DFT results

Q: What does DFT-PBEsol give for YIrZn (Cmcm)?
A: The mean atomic volume is 18.4 Å3/atom.

Q: What does DFT-HSE06 give for Y2CuAgSn (Amm2) (P = 4 GPa)?
A: The mean atomic volume is 21.6 Å3/atom.

Task: estimate the DFT-r2SCAN result for MoNi2 (P6/mmm).
Answer: mean atomic volume 12.0 Å3/atom

Task: estimate the DFT-HSE06 result for CdZr3N (Pmmm).
Answer: mean atomic volume 18.6 Å3/atom